O4SiTi (Cmmm, No. 65) was studied in revPBE, where its hole effective mass (harmonic mean over directions) equals 1.844 mₑ.

Mo2S3Se5W2 (Cm, No. 8) (+2% equibiaxial strain in (100)) was studied in GFN1-xTB (tight binding), where its hole effective mass (harmonic mean over directions) equals 1.255 mₑ.